{"formula": "IrNiGeSi", "sg": "#25", "xc": "SevenNet-0 (machine-learned potential)", "remark": "doubtful: the cell and its end members may not have kept one structure", "mixing energy relative to Ni2GeSi and Ir2GeSi in the Pmm2 structure [meV/atom]": -40.69}